Mn₃RhTe₈ [R3̄m], ultrathin sheet, 1 layer thick
functional: rVV10
remark: doubtful
spin polarisation near the Fermi level: -11.91 %

Ir₃Fe [Pm3̄m], Pt on the Ir site (Pt_Ir), 16.7% Pt-doped
functional: HSE06
spin polarisation near the Fermi level: 9.10 %
net spin moment of the cell: 8.463 μB

IrSr₂O₃, film with its surfaces parallel to the (100) planes, about 7 Å thick, orientation given in the ordered crystal's axes, with copper in place of the outermost iridium
functional: optB88-vdW
remark: doubtful
spin polarisation near the Fermi level: 10.32 %
largest spin moment on one atom: 0.202 μB

SnVSSe₃ [Pm], ultrathin sheet, 2-layer
functional: rev-vdW-DF2
remark: doubtful
spin polarisation near the Fermi level: 60.64 %

Mg6MnGa2 [P-62m], (10-10) surface, 13.9 Å film
functional: HSE06
remark: not the ground state; doubtful
spin polarisation near the Fermi level: -8.03 %

Hf₃Co₂Ge₄ [C2/m], Si on the Ge site (Si_Ge) (3-fold site), on 1 of 16 sublattice sites
functional: r2SCAN
spin polarisation near the Fermi level: -7.77 %
largest spin moment on one atom: 0.903 μB

SnCrO₂ [P6₃/mmc]
functional: LDA
spin polarisation near the Fermi level: 48.06 %
largest spin moment on one atom: 3.043 μB

TiTaV2O6 [R3]
functional: rMS-RPBEl
spin polarisation near the Fermi level: -11.45 %
largest spin moment on one atom: 2.400 μB

ScV4Al8 [I4/mmm], neutral Sc-on-V antisite, 26-atom cell
functional: mTASK
remark: doubtful
spin polarisation near the Fermi level: -5.73 %
net spin moment of the cell: 9.844 μB
largest spin moment on one atom: 2.261 μB

VScF₆ [Fm3̄m], neutral vanadium on the Sc site, periodic cell with 32 atoms
functional: r2SCAN+rVV10
remark: doubtful: the run may have ended in a false, metastable or unconverged electronic or spin state
spin polarisation near the Fermi level: 100 %

2H-NbS2 [P63/mmc], V substituting for Nb, 1 in 8
functional: HSE06+D3(BJ)
spin polarisation near the Fermi level: -42.68 %
largest spin moment on one atom: 1.673 μB

CuAgCo₂ (100) surface [I4/mmm], 3.6 Å thick film
functional: HSE06
remark: doubtful
spin polarisation near the Fermi level: 5.87 %

Pd9NiIn2 [P4/mmm]
functional: PBEsol
remark: doubtful
spin polarisation near the Fermi level: -13.44 %
largest spin moment on one atom: 0.451 μB

HfCo6Zn5 [Cmmm], (010) surface, 6.1 Å film
functional: r2SCAN
spin polarisation near the Fermi level: -29.14 %
largest spin moment on one atom: 1.542 μB

L21 GaMnCo₂, Re on the Ga site (Re_Ga), 12.5% Re-doped
functional: PBEsol
remark: doubtful: the average over energy may be far from the value at the Fermi level itself, and can even change the other way
spin polarisation near the Fermi level: 56.87 %

Fe₁₁Si₅ [Pm3̄m], Sb on the Si site (Sb_Si) (site 2 of 3), on 1 of 10 sublattice sites
functional: PBEsol
remark: doubtful: the average over energy may be far from the value at the Fermi level itself, and can even change the other way
spin polarisation near the Fermi level: 30.89 %